First-principles data

compound & system & functional & remark & result \\
\hline
non-crystalline SiCN hydrogenated to 39 at.% H (cell formula Si$_{36}$N$_{22}$C$_{28}$H$_{54}$) & reaction Si-CH3 + HF → Si-F + CH4 of one molecule with one Si-CH3 bond, at one 1.87 Å bond picked for a low transition state, with the attacked Si bonded to 2 N and 2 C, and the leaving C to 3 H and 1 Si at angles of 110°, 111° and 113° to the bond & r2SCAN on r2SCAN+rVV10 geometries & barely checked against measurements; the glass is a bond-switching model; other bonds change too; probably about 0.2 eV too low, to judge by coupled cluster on molecules & barrier height ΔE‡ relative to the infinitely separated molecule and glass 1.16 eV; E$_a$ (from the molecule's lowest state next to the bond) 1.78 eV \\
clean tungsten (110) surface & reaction Hf(NMe2)4 → Hf(NMe2)3* + NMe2* (Hf(NMe2)4 = tetrakis(dimethylamido)hafnium) at a full inhibitor layer of butyl(dimethylamino)dimethylsilane (bound by SiMe2(nBu)(NMe2) → SiC8H20N* + ½ H2; 2.0 per nm²), less one molecule per cell,, 1.48 nm² cell & rev-vdW-DF2//r2SCAN+rVV10 & not checked against measurements; from a constrained structure, not a true saddle; the top may be a constrained point on the way into the layer & ΔE$_{TS}$ (vs. separated reactants) -0.16 eV; ΔE$_{TS}$, inhibited minus uninhibited surface, each at its best site 2.84 eV \\
a-Si$_3$N$_4$ with 4.3 NH$_2$/nm² and 4.3 NH/nm² & reaction Ru(tmm)(CO)3 → Ru(tmm)(CO)2* + CO (Ru(tmm)(CO)3 = tricarbonyl(trimethylenemethane)ruthenium) at a full inhibitor layer of hexafluoroacetylacetone (enol) (bound by Hhfac + NH2* → C5HO2F6* + NH3; 1.7 per nm²), less one molecule per cell,, 1.16 nm² cell & r2SCAN+rVV10 & not checked against measurements; an unconfirmed saddle; its edge-sharing tetrahedra may be unusually reactive; one patch of a glass that a learned potential made; the slab has a lower form & ΔE$_{TS}$ (vs. separated reactants) 1.09 eV; activation barrier from the adsorbed state 1.86 eV; ΔE$_{TS}$, inhibited minus uninhibited surface, each at its best site 0.17 eV \\
amorphous SiO2 with 4.1 OH per nm² & reaction O-H* + HfI4 → O-HfI3* + HI at a full inhibitor layer of (dimethylamino)trimethylsilane (bound by SiMe3(NMe2) + H* → SiC3H9* + C2H7N; 2.8 per nm²), less one molecule per cell,, 1.45 nm² cell & HSE06-D3(BJ)//r2SCAN+rVV10 & not checked against measurements; one patch of a glass that a learned potential made; the slab has a lower form & ΔE$_{TS}$ (vs. separated reactants) -0.28 eV; activation barrier from the adsorbed state 0.74 eV; ΔE$_{TS}$, inhibited minus uninhibited surface, each at its best site 0.66 eV; energy of the adsorbed products relative to the separated reactants -0.68 eV; reaction energy including product desorption, relative to the separated reactants -0.22 eV \\
amorphous HfO2 with 6.7 OH per nm² & reaction O-[C3H9Si]* + Hf(NMe2)4 → O-Hf(NMe2)3* + [C3H9Si]NMe2 (Hf(NMe2)4 = tetrakis(dimethylamido)hafnium) at a full inhibitor layer of (dimethylamino)trimethylsilane (bound by SiMe3(NMe2) + H* → SiC3H9* + C2H7N; 2.5 per nm²), less one molecule per cell,, 1.19 nm² cell & rev-vdW-DF2//r2SCAN+rVV10 & not checked against measurements; from a constrained structure, not a true saddle; one patch of a glass that a learned potential made; other bonds change too & ΔE$_{TS}$ (vs. separated reactants) 0.65 eV; activation barrier from the adsorbed state 1.55 eV \\
amorphous Al2O3 with 7.2 OH per nm² & reaction O-H* + Si2H6 → O-SiH3* + SiH4, 1.11 nm² cell & r2SCAN+rVV10 & this method missed its lab check on barriers; one patch of a glass that a learned potential made; other bonds change too; the slab has a lower form & ΔE$_{TS}$ (vs. separated reactants) 0.31 eV \\
amorphous SiBCN with 8% H (modelled as Si28B24N54C8H10) & reaction B-C + HF → B-F + H-C of one molecule with one B-C bond, at one 1.59 Å bond picked for a low transition state, with the attacked B bonded to 2 N and 1 C, and the leaving C to 3 B and 1 Si at angles of 99°, 116° and 126° to the bond & r2SCAN+rVV10 & barely checked against measurements; the glass is a bond-switching model; this glass's gap and easiest reactions may be those of defects; probably about 0.2 eV too low, to judge by coupled cluster on molecules & barrier height ΔE‡ relative to the infinitely separated molecule and glass 0.05 eV; E$_a$ (from the molecule's lowest state next to the bond) 0.87 eV \\
B- and P-doped silica glass with B:P:Si = 3:2:14 (simulated as Si$_{28}$B$_6$P$_4$O$_{75}$) & reaction B-O + H2 → B-H + H-O of one molecule with one B-O bond, at one 1.37 Å bond picked as typical, with the attacked B bonded to 3 O, and the leaving O to 1 B and 1 Si at an angle of 138° to the bond & r2SCAN on r2SCAN+rVV10 geometries & barely checked against measurements; the glass is a bond-switching model; probably about 0.2 eV too low, to judge by coupled cluster on molecules & barrier height ΔE‡ relative to the infinitely separated molecule and glass 2.26 eV; E$_a$ (from the molecule's lowest state next to the bond) 2.27 eV \\